Calculated properties

## initially bare Ir(111), after adsorbing 15.7 H per nm², 0.76 nm² cell
r2SCAN+rVV10 results
remark: from a provisional projection
mean H-Ir ICOHP (added H bonded to 1 Ir): -3.77 eV
mean H-Ir bond order ICOBI (added H bonded to 1 Ir): 0.63